First-principles data

the reaction SiI3CH3* → SiI2CH3* + I* on Si-terminated NbSi2(10-12) by r2SCAN+rVV10//rev-vdW-DF2 (remark: the same calculation in rev-vdW-DF2 missed its lab check) -> ETS relative to the gas-phase reactant -0.52 eV
Si(100)-(2×1), with one F on each dimer atom, etch step (*Si)2(*SiF)Si• + SF6(g) → (*Si)2(*SiF)SiF + SF5(g) (the dangling bond taking F from SF6), 1.18 nm² cell by HSE06-D3(BJ)//r2SCAN+rVV10 with a CCSD(T) cluster correction (remark: this method missed its lab check on barriers; semilocal DFT tends to lower or remove radicals' barriers) -> activation barrier relative to the adsorbed state 1.02 eV, transition-state energy relative to the separated reactants 0.79 eV, effective activation energy Ea,eff (largest uphill climb from any state to a later one, desorption included) 1.02 eV
strontium–tellurium neutral-atom pair in isolation, lowest electronic state found, head-on collision, by centre-of-mass energy by scalar-relativistic CCSD(T) (remark: not checked against measurements) -> distance of closest approach r0 at E = 1 eV 2.213 Å, distance of closest approach r0 at E = 3 eV 2.104 Å, distance of closest approach r0 at E = 10 eV 1.881 Å, distance of closest approach r0 at E = 30 eV 1.586 Å, distance of closest approach r0 at E = 100 eV 1.250 Å, distance of closest approach r0 at E = 300 eV 0.957 Å
wurtzite GaN with Zn on 4.17% of the cation sites and Zr on 4.17% of the cation sites, stress-free, one quasi-random Ga44Zn2Zr2N48 cell, uniform polarization reversal through the layered hexagonal structure by r2SCAN+rVV10 -> mean anion displacement relative to the cations 1.269 Å, average effective charge carried by an anion during switching -2.97 e
aqueous cleavage of the Si-O bond of Si(CH3)-O at a corner of the cage Si4O6, whose other corners bear H (a cluster model of a low-k organosilicate) by F⁻, 3 further explicit waters, etchant at 1 mol/L, associative path by ωB97M-V/SMD//B3LYP-D4 (remark: this method missed its lab check) -> gas-phase ΔEel part of the activation Gibbs energy at 25 °C -61.7 kJ mol⁻¹, continuum solvation contribution to the Gibbs energy of activation at 25 °C 39.8 kJ mol⁻¹, zero-point energy contribution to the Gibbs free energy of activation at 25 °C 8.0 kJ mol⁻¹, thermal enthalpy correction to ΔG‡ (excluding ZPE) at 25 °C 0.4 kJ mol⁻¹, activation entropy term −TΔS‡ at 25 °C 55.5 kJ mol⁻¹
wurtzite GaN (space group P63mc), As on Ga's site, charge +1, spin 1/2, about C3v symmetry, nucleus: Ga with 4 N at 1.93 to 1.94 Å, 1.93 Å from the atom with the most spin, mean of 3 alike by DFT-HSE06 (remark: this charge is never the stable one; the isotropic part lacks core polarization) -> gallium-69 hyperfine parameter along the principal axis of weakest coupling -32.0 MHz, gallium-69 hyperfine parameter along the principal axis of second-strongest coupling -36.7 MHz, largest-magnitude principal value of the ⁶⁹Ga hyperfine tensor -37.5 MHz
nickel–molybdenum neutral-atom pair in isolation, lowest electronic state found, positive if the Mo end is positive by scalar-relativistic r2SCAN -> electric dipole moment at an internuclear distance of 1.2 Å 2.77 D, electric dipole moment at an internuclear distance of 1.3 Å 2.79 D, electric dipole moment at an internuclear distance of 1.4 Å 2.83 D, electric dipole moment at an internuclear distance of 1.5 Å 2.66 D, electric dipole moment at an internuclear distance of 1.6 Å 2.31 D, electric dipole moment at an internuclear distance of 1.8 Å 1.66 D
CHC* dissociation to C2* + H* on the (110) face of the γ phase of TiAl, Al-terminated by rev-vdW-DF2 -> breaking C-H bond distance at the TS 1.41 Å, absolute value of the transition-state imaginary frequency, frozen slab 731 cm⁻¹, net charge on the adsorbate at the saddle point (Bader partitioning) -2.47 e, ΔZPE‡ (forward) -0.15 eV